First-principles data

1. gaseous Ru(C2H4), name: (ethylene)ruthenium: B2GP-PLYP-D3(BJ)//ωB97X-D3(BJ) (remark: the singlet is spin-contaminated, so the true gap is probably about twice this) ΔE_elec(singlet − triplet) 0.32 eV
2. Ru(EtCp)2 adsorbed on Ir(111), with a quarter layer of O in fcc hollows (2×2), non-dissociative adsorption, θ = 0.98 nm⁻²: rev-vdW-DF2 (remark: partly dissociated, with a bond stretched by over 18%) min. d(C–Ir), adsorbate C to surface Ir 2.12 angstrom
3. prereaction complex for the insertion AlCl3(g) + SiF2(g) → Al(SiClF2)Cl2(g), calculated as a singlet: PBE0-D3(BJ)//ωB97X-D3(BJ) (remark: not checked against measurements) enthalpy minus the summed enthalpies of the isolated reactants, all at 298 K -87.8 kJ mol⁻¹
4. Ne + Xe system (two neutral atoms in free space), zero of energy at infinitely separated atoms, lowest electronic state obtained: scalar-relativistic CCSD(T) (remark: the same calculation in r2SCAN missed its lab check on noble gases' repulsion below 80 eV; less sure, as one determinant describes the pair poorly) interaction energy at a separation of 0.45 Å 1424.6 eV
5. amorphous In-Ga-Zn oxide (In:Ga:Zn = 2:1:1), In atom (bonded to 5 O; 3.96 Å from the defect) at an O vacancy holding one H (charge +1; as H on metal; the missing O was bonded to 3 In and 1 Zn; nearest metals In at 1.9 Å, In at 2.5 Å, Zn at 2.6 Å, In at 2.7 Å and In at 3.3 Å): r2SCAN meta-GGA (remark: such values missed their lab check, which had only other elements; a learned potential made the glass; includes a lasting rearrangement of the glass) ¹¹⁵In quadrupolar coupling constant C_Q -176 MHz, asymmetry parameter η of the electric field gradient tensor 0.68
6. neighbouring upper- and lower-sublayer S vacancies in free-standing monolayer 1T-SnS2: dielectric-dependent range-separated hybrid r2SCAN (remark: a charge is only barely stable; such values missed their lab check) (-/2-) charge transition level above the VBM 3.55 eV, (-/2-) charge transition level below the CBM 0.04 eV, ε(-1/-2) − E_vac -4.48 eV
7. amorphous mixed oxide of indium, gallium and zinc in the atomic proportions 5:1:6, O atom (neighbours Zn at 1.91 Å (which has 4 O), Zn at 1.97 Å (4 O), Zn at 2.01 Å (5 O), In at 2.30 Å (6 O); 2.37 Å from the defect) with the most spin in its sphere at interstitial H (charge 0; as H on metal; nearest metals Zn at 1.6 Å, Zn at 1.8 Å, Zn at 2.4 Å, Zn at 3.2 Å and Zn at 3.3 Å): HSE06 on r2SCAN geometries (remark: a learned potential made the glass; the structure isn't a minimum in HSE06; this form is never the stable one in HSE06) A_iso(¹⁷O) -30.0 MHz, ¹⁷O hyperfine principal value (smallest in magnitude) 19.0 MHz, oxygen-17 principal hyperfine parameter A of intermediate magnitude 20.0 MHz, largest-magnitude principal component of the oxygen-17 hyperfine interaction -129 MHz
8. pristine Ru(0001), reaction MoO2Cl2 → MoO2Cl* + Cl* at a full inhibitor layer of butylphosphonic acid (bound by BuPO3H2 → PC4H10O3* + ½ H2; 5.7 per nm²), 1.57 nm² periodic slab, gas held at 10 Pa: transition-state theory on optB88-vdW//r2SCAN+rVV10 (remark: not checked against measurements; an inhibitor lifts off the surface, over an unknown barrier; includes a rearrangement of the surface; the adsorbed precursor is ionized, so this holds only at about one per cell; the inhibitors move aside, over an unknown barrier; the reference layer relaxed to a lower form; the top may be a constrained point on the way into the layer; with estimated vibrations) Arrhenius Ea of the reaction from the adsorbed state at 400 °C 0.81 eV, log k (base 10, k in s⁻¹) for the surface reaction from the adsorbed state at 400 °C 6.2, log10 of forward reaction events per site per second at 400 °C, disregarding the reverse reaction 0.5